Computed values

Mg6ZnSe3Te4 (R3m) by r2SCAN-L → harmonic mean of the directional hole effective masses 0.528 m₀
rhombohedral Ag2TeBr6 (No. 148) by r2SCAN+D3(BJ) (remark: doubtful) → harmonic mean of the directional hole effective masses 1.167 m₀
cubic Ba2AlNbO6 (No. 225) by AM05 (remark: doubtful) → harmonic mean of the directional hole effective masses 1.214 m₀
orthorhombic CdHg2ZnS4 (No. 38) by HISS → harmonic mean of the directional hole effective masses 0.338 m₀